First-principles data

[r2SCAN shifted to the HSE06 gap+SOC] Fr4HgBi2 [R-3m]: n(E ⊥ c) at 589 nm = 2.74, refractive index at 589 nm for light polarized along c = 4.00